Computed values

1. AgCuAsO4 (I-4), point defect Li_i×, supercell of 28 atoms: DFT-r2SCAN displacement d_max of the most displaced host atom 0.279 Å
2. ordered MnFe2Mg0.5Zn0.5N (I4/mmm): DFT-PBEsol bulk modulus B 211 GPa